DFT results

r2SCAN+rVV10 gives the reaction O-H* + Si2Cl6 → O-Si(SiCl3)Cl2* + HCl (first ligand exchange; SiCl3 = trichlorosilyl) on hydroxylated α-Al2O3 substrate, (0001) face, bridging OH site density 15.3 nm⁻² (1.37 nm² cell) (remark: other bonds change too) a ZPE(separated products) − ZPE(separated reactants) of -0.13 eV.
r2SCAN+rVV10 predicts that wurtzite GaN co-doped with Mg (8.33% of cation sites) and Zr (8.33% of cation sites) ((0001) film at +2% biaxial strain, one quasi-random Ga40Mg4Zr4N48 cell, single domain) (remark: not checked against measurements) has a stiffness tensor element c11 of 292 GPa, a stiffness tensor element c12 of 111 GPa, a stiffness tensor element c13 of 98 GPa, a stiffness tensor element c33 of 285 GPa and a stiffness tensor element c44 of 90 GPa.
DFT (r2SCAN) gives an O atom (bonded to 2 In, 1 Ga and 1 Zn; 3.36 Å from the defect) at an O vacancy (charge 0; the missing O was bonded to 2 In and 1 Zn; nearest metals In at 1.8 Å, In at 1.8 Å, Zn at 2.9 Å, Zn at 3.4 Å and Ga at 3.6 Å) in amorphous InGaZnO4 (remark: such values missed their lab check; a learned potential made the glass) a ¹⁷O C_Q of 2.44 MHz and a η (EFG) of 0.76.
BEEF-vdW on rescaled rev-vdW-DF2 geometries predicts that interstitial nitrogen just below the Al/Ir-terminated (110) surface of IrAl (2.0 N atoms/nm², most stable site up to 2.15 Å deep) (remark: the same calculation in rev-vdW-DF2 missed its lab check on pure metals) has a formation energy of absorbed N from gas-phase NH3 with 3/2 H2(g) as by-product (negative means exothermic) of 3.37 eV and an E − E(N on surface) of 2.15 eV.
DFT (r2SCAN) predicts that titanium trialuminide [I4/mmm, No. 139] (D022 structure) has a Bader charge of Ti (on the site beside 12 Al) of 0.85 e and a Bader charge of Al (on the site beside 4 Ti and 8 Al) of -0.26 e.
transition-state theory on r2SCAN+rVV10 (no better than guessing on published processes) gives the initial uptake of HfI4 after the inhibitor butylphosphonic acid (100 Pa; a layer with a one-molecule gap in each cell wherever it stays) on clean ruthenium (0001) versus OH-terminated amorphous HfO2 (6.7 OH/nm²) (precursor at 10 Pa) (remark: this method missed its lab check on sticking probabilities; first steps on ideal surfaces, not a film's selectivity; one patch of a glass that a learned potential made; this approach missed its lab check on selectivity; uptake on HfO2 may be too high; uptake on Ru(0001) is rough) a log10 of the Ru(0001)/HfO2 uptake rate ratio at 150 °C of -16.9 and a log10 of the Ru(0001)/HfO2 uptake rate ratio at 250 °C of -14.5.
RPBE + dilute-defect thermodynamics predicts that Ni5Al3 [Cmmm, No. 65] (0.2 at.% excess Al, with the a axis shorter than b) (remark: the same calculation in r2SCAN missed its lab check on diffusion in compounds; a lower form of the defect may exist) has an apparent c-axis diffusion activation energy at 300 °C, Ni antisite–vacancy complex mechanism, formation plus migration of 3.82 eV.
HSE06-D3(BJ)//r2SCAN+rVV10 predicts that the reaction O-H* + HfCp2Me2 → O-Hf(C5H5)2Me* + CH4 (HfCp2Me2 = bis(cyclopentadienyl)dimethylhafnium) at a full inhibitor layer of bis(dimethylamino)dimethylsilane (bound by SiMe2(NMe2)2 + H* → SiC4H12N* + C2H7N; 2.1 per nm²) on amorphous SiO2 with 4.1 OH/nm² (1.45 nm² cell) (remark: not checked against measurements; one patch of a glass that a learned potential made; the slab has a lower form) has an apparent activation energy relative to the separated reactants of 0.75 eV, a reaction barrier from the adsorbed state of 1.67 eV, a shift of the transition-state energy by the inhibitor, inhibited less uninhibited surface, each at its best site of 1.59 eV, an energy of the adsorbed products relative to the separated reactants of -0.92 eV and a ΔE, separated reactants → separated products of -1.57 eV.
transition-state theory on r2SCAN+rVV10 gives the reaction BuNH2 → C4H10N* + H* (by C-H scission, on the surface's metal atoms; BuNH2 = butylamine) on pristine (100) surface of TiN (1.16 nm² cell, gas at 10 Pa) (remark: this method missed its lab check on sticking probabilities) an Arrhenius activation energy of the reaction from the adsorbed state at 250 °C of 1.59 eV, a log10 of the first-order pre-exponential factor for reaction of the adsorbed species in s⁻¹ at 250 °C of 12.3, a common logarithm of the forward reaction rate coefficient (per second, from the adsorbed state) at 250 °C of -3.0, a common logarithm of the rate coefficient for the reverse process (per second) at 250 °C of 2.3 and a log10 of the reactive uptake coefficient at 250 °C of -9.0.
r2SCAN+rVV10 gives the reaction SiH4(g) → SiH3* + H* (dissociative adsorption) at the two atoms of one dimer (bare Si and bare Si) on clean Si(001)-2×1 with one P atom just underneath the site (2.36 nm² cell) (remark: this method missed its lab check on barriers) an energy barrier measured from the adsorbed state of 0.24 eV, a TS energy vs. separated reactants of -0.13 eV, an activation energy of the reverse reaction of 2.21 eV and an overall activation energy, largest rise from any state to a later one of 0.24 eV.
ωB97X-D3(BJ) predicts that gaseous SbOF2⁻ (singlet, anion of: difluorooxoantimony) has a Sb-O internuclear distance of 1.817 Å, a Sb–F distance (center to ligand) of 1.977 Å, a ∠F–Sb–F of 92 degrees and a bond angle ∠(F–Sb–O) of 103 degrees.
rev-vdW-DF2 predicts that the reaction MoOF4* + Al* → MoOF3* + AlF* on Mo(110) (remark: this method missed its lab check) has a reaction barrier referenced to the separately adsorbed reactants of 0.19 eV.
r2SCAN-D4//ωB97X-D3(BJ) predicts that the electron-induced ion-pair dissociation of gaseous Ru(C6H6)(C4H6) into C6H6⁺ and Ru(C4H6)⁻ (ligand: butadiene) (remark: not checked against measurements) has a thermochemical onset at 0 K of 11.64 eV.
r2SCAN+rVV10 on rev-vdW-DF2 geometries gives an ordered monolayer of the carboxylic acid C12H24O2 (R-COOH → RCOO* + ½ H2, R = undecyl) on Cu(111) (clean surface) (3.64 molecules per nm², 1 per cell) (remark: this kind of calculation missed its lab check; such changes were mostly too negative) a ΔWF upon coating of -0.92 eV.
hybrid DFT (HSE06) gives a chromium atom occupying a silicon lattice site (Cr_Si) in zinc-blende GeSi (remark: less sure for a partly filled d or f shell; this method missed its lab check) a trap level E_t − E_v (−1/0) of 0.63 eV and a trap depth E_c − E_t (−1/0) of 0.46 eV.
ωB97M-V//ωB97X-D3(BJ) gives the gas-phase dissociation NMe2 → MeN=CH2 + H (parent molecule: dimethylaminyl radical) (remark: not checked against measurements) a BDE(0 K) of 1.46 eV.